DFT results

We ran r2SCAN+rVV10 on the reaction O-H* + MoOCl4 → O-MoOCl3* + HCl at a full inhibitor layer of trimethoxy(propyl)silane (bound by Si(nPr)(OMe)3 + H* → SiC5H13O2* + CH4O; 2.8 per nm²) on amorphous SiO₂ with 4.1 OH per 100 Å² of surface (1.45 nm² of surface per supercell) (remark: one patch of a glass that a learned potential made; the slab has a lower form) and found that its atoms-in-molecules (AIM) charge of the reacting O atom at the transition state is -1.40 e, its atoms-in-molecules (AIM) charge of the reacting H atom at the transition state is 0.46 e, its atoms-in-molecules (AIM) charge of the reacting Mo atom at the transition state is 2.46 e and its atoms-in-molecules (AIM) charge of the reacting Cl atom at the transition state is -0.35 e.

When the reaction O-H* + MoCl5 → O-MoCl4* + HCl at a full inhibitor layer of phenol (bound by phenol + OH* → C6H5O* + H2O; 3.6 per nm²), less one molecule per cell, on amorphous Al2O3 with 7.2 OH per nm² (1.11 nm² cell) is calculated with r2SCAN+rVV10 (remark: one patch of a glass that a learned potential made; the slab has a lower form), the atoms-in-molecules (AIM) charge of the reacting O atom at the transition state is -1.16 e, the atoms-in-molecules (AIM) charge of the reacting H atom at the transition state is 0.50 e, the atoms-in-molecules (AIM) charge of the reacting Mo atom at the transition state is 2.20 e and the atoms-in-molecules (AIM) charge of the reacting Cl atom at the transition state is -0.53 e.